ωB97M-V//r2SCAN+rVV10 run on β-ZrF4 (100) surface, reaction Zr* + 4 F* + 2 H(Me2amd)(g) → Zr vacancy + ZrF2(Me2amd)2(g) + 2 HF(g) (Me2amd = N,N'-dimethylacetamidinate) at a top Zr atom (originally bonded to 6 F), surface area of 1.54 nm² per cell (remark: r2SCAN+rVV10 missed its lab check on which materials etch) finished: overall ΔE per removed atom = 4.23 eV
r2SCAN+rVV10 run on α-AlF3(01-12), 5c site, reaction Al* + 3 F* + 3 HI(g) → Al vacancy + AlI3(g) + 3 HF(g) at a top Al atom (originally bonded to 5 F), surface area of 1.92 nm² per cell (remark: this method missed its lab check on which materials etch) finished: overall ΔE per removed atom = 6.65 eV
r2SCAN+rVV10 run on fluorinated monoclinic HfO2(-111), with 18.3 F per nm², reaction Hf* + 4 F* + 4 NH3(g) → Hf vacancy + Hf(NH2)4(g) + 4 HF(g) at a top Hf atom (originally bonded to already come out onto the surface, 6.3 Å from its site, and has 6 F), in a rebuilt form of the surface, 1.31 nm² cell (remark: this method missed its lab check on which materials etch; the surface has many rebuilt forms, and lower ones may exist; the surface is metastable, as it has a lower form) finished: overall ΔE per removed atom = 7.90 eV
ωB97M-V//r2SCAN+rVV10 run on Al2O3 (bulk) (R-3c), etch reaction 1/2 Al2O3(s) + 3 Hdmae(g) → Al(dmae)3(g) + 1.5 H2O(g) (dmae = 2-dimethylaminoethoxide) (remark: only r2SCAN+rVV10 has a lab check's verdict) finished: overall ΔE per removed atom = 0.67 eV